Within HISS, a neutral Ga-on-P antisite in GaAl3PAs3 (Amm2) (64-atom cell) (remark: doubtful) is found to have a computed largest spacing between adjacent energy levels near the Fermi level of 0.745 eV.
Within HSE06+D3, a 2D form of Mg2Ga2S2Se3 (No. 164) (1L) is found to have a cleaving energy of 0.21 J m⁻².